First-principles data

[DFT (PBEsol)] Sc2Ru3Co in R-3m, -1% uniaxial strain along [0001]: energy relative to the unstrained cell = 1.213 meV/atom, uniaxial stress, positive in tension = -2.460 GPa
[AM05] Mn3FeB3C in Pm: net magnetic moment = 0.79 μB/atom
[DFT (PBEsol)] Ag2F3 in R-3c, started as R-3: formation energy = -0.99 eV/atom
[HSE06+D3] Bi4Se3Te3 in R3m, +0.8% uniaxial strain along [11-20]: mean transverse strain = -0.251 %
[HSE06 hybrid DFT] PbSnTe2 in Amm2 (remark: doubtful: it includes the strain energy of another functional's geometry): formation energy = -0.33 eV/atom
[DFT (PBEsol)] Ni7AuSn8 in P-3m1: density of states within about 0.4 eV of the Fermi level = 0.475 states/eV per atom, shear modulus (Hill average) = 50.59 GPa, Young's modulus (Hill average) = 133.6 GPa, elastic constant C11 = 170.5 GPa, elastic constant C12 = 109.1 GPa, elastic constant C13 = 86.46 GPa
[WC] FeNi5 in P4/mmm: density of states within about 0.2 eV of the Fermi level = 1.247 states/eV per atom, spin polarisation near the Fermi level = -72.52 %, largest spin moment on one atom = 2.652 μB
[r2SCAN+D3(BJ)] C14H8Hg2I4S6 in P-1 (remark: doubtful): hole mass (harmonic mean over directions) = 2.043 m_e
[BLYP] LaAu4Zn3 in P4/mmm (remark: doubtful: it includes the strain energy of another functional's geometry): formation energy = -0.41 eV/atom
[r2SCAN meta-GGA] Co4PtNi in Pmm2: formation energy = -0.04 eV/atom
[HSE06 hybrid DFT] InAl5N5Sb in P3m1: density of states within about 0.4 eV of the Fermi level = 0.070 states/eV per atom
[WC] TiFeRhGe in F-43m: volume = 13.1 Å³/atom
[HSE06 hybrid DFT] K2ZrTaN6 in P4/mmm, P4/mmm order with 33% unlike pairs: density of states within about 0.4 eV of the Fermi level = 0.800 states/eV per atom
[DFT (PBEsol)] FeGaO4 in I41md: density of states within about 0.4 eV of the Fermi level = 0.337 states/eV per atom, largest spin moment on one atom = 2.000 μB
[HSE12] Hf2S3 in C2/m: computed band gap = 0.00 eV
[DFT (PBEsol)] RhAgRu6 in P2/m: mean distance from the Rh site to its 12 nearest neighbours = 2.713 Å